DFT results

DFT (PBEsol) run on AlIn5P6 (Cm), under uniaxial strain of -3% in the [001] direction, other dimensions fixed finished: directionally averaged hole effective mass (harmonic mean) = 0.185 m₀, E_strain = 8.876 meV/atom, tension-positive uniaxial stress = -3.918 GPa
PBE+D3 run on Ba2CaAs2 (Cmc21), +3.6% biaxial strain in the (001) plane finished: directionally averaged hole effective mass (harmonic mean) = 0.654 m₀
DFT (PBE) run on SnSiC2 (P-4m2) finished: directionally averaged hole effective mass (harmonic mean) = 0.365 m₀
DFT (r2SCAN) run on ScInN2 (C2/m), +4.5% biaxial strain in the (001) plane finished: directionally averaged hole effective mass (harmonic mean) = 0.602 m₀, avg. in-plane stress (+ = tension) = 11.74 GPa